DFT results

SbY2 (1 0 0) surface [I4/mmm, no. 139], thickness t = 4.4 Å; GGA-PBEsol; WF 3.3 eV
Mg2Pd4Sn3, (001)-cut slab, approximately 9 Å in thickness, {0001}-oriented in the parent hexagonal frame, lead in place of the outermost tin; GGA-PBEsol; WF 4.3 eV
GeTe [R-3m], sheet, 4 layers; r2SCAN+rVV10; WF 4.1 eV [expt.: GeTe (R3m): work function 4.8 eV (2e+20 carriers per cm³, p-type, from Al-Al2O3-GeTe junction, tunnelling)]
ThSi2-type YSi2 [I41/amd], (110) surface, 11.1 Å film; HSE; WF 3.9 eV [expt.: YSi2 (phase not stated): work function 3 eV]
Ga2Mn2Si (10-10) surface [P-3m1, no. 164], thickness t = 10.4 Å; HSE; WF 4.3 eV
Ta5TiW6 (0 0 1) surface [Immm, no. 71], thickness t = 6.8 Å; GGA-PBEsol; WF 4.9 eV
Sc3TeSe [P21/m], (010) surface, 7.8 Å film; GGA-PBEsol; WF 3.4 eV
Al3Au2Hf2RhZr (0 1 0) surface [Amm2, no. 38], thickness t = 17.4 Å; LDA; WF 4.0 eV
Cr2MnO8Ta, (010)-cut slab, thickness: approx. 10 Å, indexing: ordered cell, substitution: S for outermost O; HSE (remark: doubtful: the cells may differ in a second way, such as a distortion that only some of them made, so their differences needn't come from the stated change); WF 5.8 eV
Ni5Pt6Si (0 1 0) surface [Cmmm, no. 65], thickness t = 11.5 Å; r2SCAN+rVV10; WF 5.2 eV
AuCuInY, (110)-cut slab, thickness ~10 Å, Cd replacing the outermost Au atoms; r²SCAN; WF 4.1 eV
AsFe3 (1 1 1) surface [Pm-3m, no. 221], thickness t = 6.2 Å; HSE (remark: doubtful); WF 4.4 eV
Mo2NbPt (1 1 0) surface [Ama2, no. 40], thickness t = 6.1 Å; HSE; WF 4.2 eV
Hf2PSe2 [R-3m, no. 166], two-dimensional crystal, thickness of 3 layers; OFR2 (remark: doubtful); WF 5.0 eV
Ag3Cu (11-20) surface [P-6m2, no. 187], thickness t = 8.4 Å; GGA-PBEsol; WF 4.3 eV
MoS4V, point defect Cl_S (next to 2 Mo and 1 V) in a sheet, sublattice concentration 1/24; r2SCAN+SOC (remark: doubtful); WF 6.0 eV
Nb3Ru5Ti2, (100)-cut slab, approx. thickness: 13 Å, orientation: {211} (parent cubic basis), substitution: Ni for outermost Ru; HISS; WF 3.8 eV
In6Sn (10-10) surface [R-3, no. 148], thickness t = 8.1 Å; HSE (remark: doubtful); WF 3.9 eV
Cu2SnZr (10-10) surface [P63/mmc, no. 194], thickness t = 7.4 Å; GGA-PBEsol; WF 3.6 eV
Cu4MnSc5 (1 1 0) surface [P4/mmm, no. 123], thickness t = 9.0 Å; BEEF-vdW; WF 3.5 eV
Ca8InMg2 (0 1 0) surface [Imm2, no. 44], thickness t = 8.8 Å; GGA-PBEsol; WF 2.9 eV
NiSi2Y2, (001)-cut slab, thickness: approx. 9 Å, indexing: ordered cell, substitution: La for outermost Y; GGA-PBEsol; WF 2.4 eV
Mg3Ni4Sc (1 1 0) surface [P4/mmm, no. 123], thickness t = 4.4 Å; r²SCAN; WF 3.4 eV
BiPTi2 (11-20) surface [P63/mmc, no. 194], thickness t = 7.3 Å; r²SCAN; WF 4.3 eV
Nb8Ta (1 0 0) surface [I4/mmm, no. 139], thickness t = 14.7 Å; r²SCAN; WF 3.6 eV
Co2Sc2Si (1 0 0) surface [C2/c, no. 15], thickness t = 12.7 Å; GGA-PBEsol; WF 3.7 eV
Ge4Ni (0 0 1) surface [P4/nbm, no. 125], thickness t = 10.4 Å; r²SCAN (remark: doubtful); WF 4.7 eV
CoMn5 (1 0 0) surface [Cmmm, no. 65], thickness t = 3.5 Å; HSE03; WF 3.4 eV
C2PSeTi4 (11-20) surface [P-6m2, no. 187], thickness t = 8.0 Å; HSE; WF 4.1 eV
Ir5W4Zn (1 1 0) surface [P4/mmm, no. 123], thickness t = 7.8 Å; GGA-PBEsol; WF 5.0 eV
Al4Cr (0 0 1) surface [I4/m, no. 87], thickness t = 10.3 Å; r2SCAN+SOC (remark: doubtful); WF 4.5 eV
SeTa2Te2 [C2/m, no. 12], two-dimensional crystal, layer number N = 1; HSE06+D3(BJ); WF 5.0 eV